Simulation summary

rhombohedral MgFe<sub>2</sub>PdO<sub>6</sub> (#146) was studied in HSE06 hybrid DFT, where its calculated band gap E<sub>g</sub> equals 2.70 eV.
Within r2SCAN meta-GGA, monoclinic Ag<sub>2</sub>B<sub>2</sub>TeS<sub>3</sub> (#5) is found to have a calculated band gap E<sub>g</sub> of 1.52 eV.